DFT results

Q: What does r²SCAN with HSE06 band edges give for a N dopant on an O site in TiSi2O6 [C2/c] (crystallographic site 8f, atomic coordinates (0.12, 0.07, 0.63)) (remark: further charges may be stable)?
A: The unpaired electrons (charge +3) is 0.00, the unpaired electrons (charge +2) is 1, the unpaired electrons (charge 0) is 1 and the unpaired electrons (charge -1) is 0.00.

Q: What does r²SCAN+rVV10 give for the (241) surface of CsCdAuS2 [Cmme] (ending in S over Cs)?
A: The surface energy is 0.46 J/m2.

Q: What does r2SCAN meta-GGA give for a neutral P-site vacancy in anti-post-perovskite V3PN (P-rich regime)?
A: The formation energy is 2.58 eV.

Task: estimate the r²SCAN with HSE06 band edges result for a N dopant on a Se site in Ca3SeS2 [P-3m1].
Answer: transition level above valence band (+1/0) 0.41 eV, transition level below conduction band (+1/0) 2.70 eV, transition level above valence band (0/-1) 1.16 eV and transition level below conduction band (0/-1) 1.95 eV

Q: What does DD-RSH-CAM give for a K interstitial in benitoite-type KMgP3O9 (remark: further charges may be stable)?
A: The transition level above valence band (+1/0) is 8.43 eV and the transition level below conduction band (+1/0) is 1.70 eV.

Q: What does r²SCAN+rVV10 with HSE06 band edges give for Ta at an interstitial site in zinc-blende ZnTe (under the most favorable growth conditions for the defect)?
A: The formation energy with Fermi level at valence band top (charge +4) is 2.80 eV, the formation energy with Fermi level at valence band top (charge +3) is 1.99 eV, the formation energy with Fermi level at valence band top (charge +2) is 1.86 eV, the formation energy with Fermi level at valence band top (charge +1) is 3.12 eV, the formation energy with Fermi level at valence band top (charge 0) is 4.87 eV and the formation energy with Fermi level at valence band top (charge -1) is 7.09 eV.

Task: estimate the r2SCAN meta-GGA result for the (001) surface plane of Cu2InAlS4 [I-42m] (terminated by a half-occupied layer of Cu, with 2 S beneath, from the bulk band edges).
Answer: ionization potential 4.89 eV

Q: What does r²SCAN with HSE06 band edges give for a Nb antisite on the Ta site in Li2TaNbO6 [R3] (remark: further charges may be stable)?
A: The zero phonon line (electron capture at charge +3) is 4.09 eV, the relaxation energy (electron capture at charge +3) is 1.34 eV, the mean phonon energy (electron capture at charge +3) is 80 meV, the lower bound on the Huang Rhys factor (electron capture at charge +3) is 16.8, the classical barrier to nonradiative capture (electron capture at charge +3) is 1.42 eV and the emission peak if radiative (electron capture at charge +3) is 2.76 eV.